Computed values

[scalar-relativistic CCSD(T)] isolated neutral Li–Ag atom pair, lowest electronic state found, relative to the separate atoms (remark: not checked against measurements): two-body interaction energy at 0.8 Å separation = 68.83 eV, two-body interaction energy at 0.9 Å separation = 43.10 eV, two-body interaction energy at 1 Å separation = 26.92 eV, two-body interaction energy at 1.1 Å separation = 16.81 eV, two-body interaction energy at 1.2 Å separation = 10.47 eV, two-body interaction energy at 1.3 Å separation = 6.421 eV